{"formula": "monoclinic H7NO8P2Zn", "sg": "P2_1/c", "xc": "HSE06 hybrid DFT", "computed band gap [eV]": 6.70}
{"formula": "monoclinic B3H3O7Zn", "sg": "P2_1/c", "xc": "HSE06 hybrid DFT", "computed band gap [eV]": 6.91}
{"formula": "rhombohedral CsO8P2Pt", "sg": "R-3", "xc": "HSE06 hybrid DFT", "computed band gap [eV]": 0.00}
{"formula": "monoclinic AgCl6K2Mn", "sg": "C2/m", "xc": "HSE06 hybrid DFT", "computed band gap [eV]": 0.00}
{"formula": "Li3MnV4O12", "sg": "P1", "xc": "r2SCAN+U", "computed band gap [eV]": 0.32}
{"formula": "tetragonal Ge2PtSnSr", "sg": "I4mm", "xc": "HSE06 hybrid DFT", "computed band gap [eV]": 0.00}
{"formula": "rhombohedral Cl6Cs2HgW", "sg": "R-3m", "xc": "HSE06 hybrid DFT", "computed band gap [eV]": 1.52}
{"formula": "monoclinic CuF5Zn", "sg": "P2_1/c", "xc": "HSE06 hybrid DFT", "computed band gap [eV]": 3.43}
{"formula": "tetragonal B2Ir5MoSc2", "sg": "P4/mbm", "xc": "r2SCAN meta-GGA", "computed band gap [eV]": 0.00}
{"formula": "monoclinic Br12Cd5Zn", "sg": "C2/m", "xc": "HSE06 hybrid DFT", "computed band gap [eV]": 4.10}
{"formula": "hexagonal Al3CrGe2La3", "sg": "P-62m", "xc": "r2SCAN meta-GGA", "computed band gap [eV]": 0.00}
{"formula": "KCu2TcCl8", "sg": "P-1", "xc": "HSE06 hybrid DFT", "computed band gap [eV]": 0.98}
{"formula": "monoclinic C13H14BrNO", "sg": "P2_1", "xc": "HSE06 hybrid DFT", "computed band gap [eV]": 4.33}
{"formula": "CsPuSbO6", "sg": "Imma", "xc": "HSE06 hybrid DFT", "computed band gap [eV]": 2.38}
{"formula": "Sr2InUS6", "sg": "R3", "xc": "HSE06 hybrid DFT", "computed band gap [eV]": 2.40}
{"formula": "orthorhombic B3O9RbSr4", "sg": "Ama2", "xc": "HSE06 hybrid DFT", "computed band gap [eV]": 6.11}